a-InGaZnO$_4$, O atom (bonded to 3 In; 2.87 Å from the defect) at an O vacancy holding two H (charge 0; as two H on metals; the missing O was bonded to 2 In and 1 Ga; nearest metals In at 2.0 Å, Ga at 2.0 Å, In at 2.9 Å, Ga at 3.6 Å and Ga at 3.9 Å); r²SCAN (remark: not checked against measurements; a learned potential made the glass; includes a lasting rearrangement of the glass; with the core hole its sign may differ); initial-state O 1s binding-energy shift (relative to its element's mean in the defect-free film) -0.28 eV; initial-state O 1s binding-energy shift (relative to the same atom without the defect) 0.24 eV